compound  system  theory  remark  result
two-atom system of uncharged Cl and Se in free space  lowest electronic state found, relative to the separated-atom limit  scalar-relativistic LDA  not checked against measurements  interaction energy at a separation of 1.1 Å 65.04 eV; interaction energy at a separation of 1.2 Å 40.41 eV; interaction energy at a separation of 1.3 Å 24.01 eV; interaction energy at a separation of 1.4 Å 13.29 eV; interaction energy at a separation of 1.5 Å 6.373 eV; interaction energy at a separation of 1.6 Å 1.985 eV
an isolated pair of neutral Cd and Os atoms  lowest electronic state found, relative to the separate atoms  scalar-relativistic Hartree-Fock  not checked against measurements  interaction energy at a separation of 0.9 Å 442.9 eV; interaction energy at a separation of 1 Å 276.8 eV
two-atom system of uncharged Ti and Ge in free space  lowest electronic state found, relative to the separated-atom limit  scalar-relativistic LDA  not checked against measurements  interaction energy at a separation of 1.2 Å 38.50 eV; interaction energy at a separation of 1.3 Å 23.67 eV; interaction energy at a separation of 1.4 Å 14.21 eV; interaction energy at a separation of 1.5 Å 8.022 eV; interaction energy at a separation of 1.6 Å 3.759 eV; interaction energy at a separation of 1.8 Å -0.874 eV
two-atom system of uncharged O and Ar in free space  lowest electronic state found, relative to the separated-atom limit  scalar-relativistic r2SCAN  not checked against measurements  interaction energy at a separation of 0.35 Å 957.6 eV; interaction energy at a separation of 0.4 Å 693.5 eV; interaction energy at a separation of 0.45 Å 520.6 eV; interaction energy at a separation of 0.5 Å 400.2 eV; interaction energy at a separation of 0.6 Å 234.3 eV; interaction energy at a separation of 0.7 Å 131.8 eV
two-atom system of uncharged Ti and Sb in free space  lowest electronic state found, relative to the separated-atom limit  scalar-relativistic LDA  not checked against measurements  interaction energy at a separation of 1.2 Å 71.15 eV; interaction energy at a separation of 1.3 Å 46.11 eV; interaction energy at a separation of 1.4 Å 29.83 eV; interaction energy at a separation of 1.5 Å 19.23 eV; interaction energy at a separation of 1.6 Å 11.64 eV; interaction energy at a separation of 1.8 Å 2.756 eV
two-atom system of uncharged Mg and Kr in free space  lowest electronic state found, relative to the separated-atom limit  scalar-relativistic MP2  not checked against measurements  interaction energy at a separation of 1.1 Å 62.38 eV; interaction energy at a separation of 1.2 Å 44.53 eV; interaction energy at a separation of 1.3 Å 31.63 eV; interaction energy at a separation of 1.4 Å 22.33 eV; interaction energy at a separation of 1.5 Å 15.74 eV; interaction energy at a separation of 1.6 Å 11.12 eV
two-atom system of uncharged Be and Cu in free space  lowest electronic state found, relative to the separated-atom limit  scalar-relativistic PBE0  not checked against measurements  interaction energy at a separation of 0.35 Å 655.2 eV; interaction energy at a separation of 0.4 Å 468.4 eV; interaction energy at a separation of 0.45 Å 344.7 eV; interaction energy at a separation of 0.5 Å 257.2 eV; interaction energy at a separation of 0.6 Å 144.7 eV; interaction energy at a separation of 0.7 Å 82.28 eV
two-atom system of uncharged Cu and Os in free space  lowest electronic state found, relative to the separated-atom limit  scalar-relativistic MP2  not checked against measurements; lacks spin-orbit coupling, which matters here; less sure, as one determinant describes the pair poorly  interaction energy at a separation of 1.6 Å 8.406 eV